When the (010) Ta2WMo surface [Immm] (film thickness 4.6 Å) is calculated with GGA-PBEsol, the work function is 4.75 eV.
We ran GGA-PBEsol on WB4 [Immm] (under +1.5% of biaxial strain in the (001) plane) and found that its length of lattice vector a is 3.002 angstrom, its lattice constant b is 5.026 angstrom and its lattice parameter c is 5.754 angstrom.
When the (11-20) hexagonal tungsten mononitride surface [P-6m2] (film thickness 14.3 Å) is calculated with r2SCAN meta-GGA, the work function is 4.53 eV. In the lab, WN (phase not stated) shows a work function of 5 eV.
We ran GGA-PBEsol on the (11-20) Si2CGe surface [R3m] (film thickness 10.0 Å) and found that its electronic density of states near the Fermi level (within about 0.2 eV) is 0.319 states/eV per atom.